DFT results

Calculations on a native oxygen interstitial (O_i) in α-quartz SiO2 (P3_221) (charge +1, spin 1/2, about C1 symmetry, nucleus: Si with 4 O at 1.57 to 1.78 Å, 1.78 Å from the atom with the most spin) with DD-PBE0 on HSE06 geometries yield a Voronoi atomic spin population ρ of -0.002 electrons.

With r2SCAN on HSE06 geometries, we obtain for a defect pair of tin at a substitutional site and a carbon interstitial (Sn_Si–C_i) in Si-I (charge +1, spin 1/2, about Cs symmetry, nucleus: C with 3 Si at 1.78 to 1.83 Å, part of the defect and with the most spin) (remark: sensitive to the k-mesh) a Voronoi atomic spin population ρ of 0.521 electrons.